Computed values

PBEsol run on O2Ti, (110)-oriented film, ≈10-Å-thick layer finished: ionization energy = 7.4 eV
PBEsol run on Pb2SeTe [No. 166], (11-20) face, d_slab = 8.9 Å finished: ionization energy = 4.8 eV